monoclinic C10H14BrN3O2 (Cc) by r²SCAN+rVV10 → average QTAIM charge of C 0.30 e, average QTAIM charge of H 0.31 e, average QTAIM charge of O -1.25 e, average QTAIM charge of N -1.36 e, average QTAIM charge of Br -0.73 e
orthorhombic Ni2Pd6Cu (Fmmm) by r2SCAN → average QTAIM charge of Ni 0.35 e, average QTAIM charge of Pd -0.16 e, average QTAIM charge of Cu 0.27 e
tetragonal BaMg4 (I4/mmm) by r2SCAN → average QTAIM charge of Ba 0.94 e, average QTAIM charge of Mg -0.23 e
monoclinic Ag2HgF5 (C2/c) by r2SCAN → average QTAIM charge of Ag 1.04 e, average QTAIM charge of Hg 1.33 e, average QTAIM charge of F -0.68 e
monoclinic Ca2FeTa2O8 (C2/c) by r²SCAN+U → average QTAIM charge of Ca 1.58 e, average QTAIM charge of Fe 1.52 e, average QTAIM charge of Ta 2.96 e, average QTAIM charge of O -1.32 e
orthorhombic TaW (Imma) by r2SCAN → average QTAIM charge of Ta 0.61 e, average QTAIM charge of W -0.61 e
LaY3S4 (Cmmm) by r2SCAN → average QTAIM charge of La 1.49 e, average QTAIM charge of Y 1.75 e, average QTAIM charge of S -1.68 e
rhombohedral Hf2ZrCu9 (R-3m) by r2SCAN → average QTAIM charge of Hf 1.42 e, average QTAIM charge of Zr 1.57 e, average QTAIM charge of Cu -0.49 e